{"formula": "InGaAl4B2P8", "sg": "Pm", "xc": "PBE+D3(BJ)", "remark": "doubtful: it includes the strain energy of another functional's geometry", "mixing energy relative to GaAl2BP4 and InAl2BP4 in the Pm structure [meV/atom]": -10.55}